gaseous Co(CO)2(NO)(PMe3), name: dicarbonyl(nitrosyl)(trimethylphosphine)cobalt by G0W0@ωB97X-D3(BJ)//ωB97X-D3(BJ) (remark: not checked against measurements; spin-contaminated) -> binding energy of occupied level 25 (counted from the highest, with levels of like energy grouped) 15.9 eV, binding energy of occupied level 26 (counted from the highest, with levels of like energy grouped) 16.2 eV, binding energy of occupied level 27 (counted from the highest, with levels of like energy grouped) 16.6 eV, binding energy of occupied level 28 (counted from the highest, with levels of like energy grouped) 18.3 eV, binding energy of occupied level 29 (counted from the highest, with levels of like energy grouped) 18.6 eV, binding energy of occupied level 30 (counted from the highest, with levels of like energy grouped) 18.8 eV
gaseous W(NtBu)(NMe2), name: (tert-butylimido)(dimethylamido)tungsten by G0W0@ωB97X-D3(BJ)//ωB97X-D3(BJ) (remark: not checked against measurements; a ground state's spin is unsure) -> binding energy of occupied level 25 (counted from the highest, with levels of like energy grouped) 22.1 eV, binding energy of occupied level 26 (counted from the highest, with levels of like energy grouped) 22.5 eV, binding energy of occupied level 27 (counted from the highest, with levels of like energy grouped) 23.1 eV, binding energy of occupied level 28 (counted from the highest, with levels of like energy grouped) 26.2 eV, binding energy of occupied level 29 (counted from the highest, with levels of like energy grouped) 27.5 eV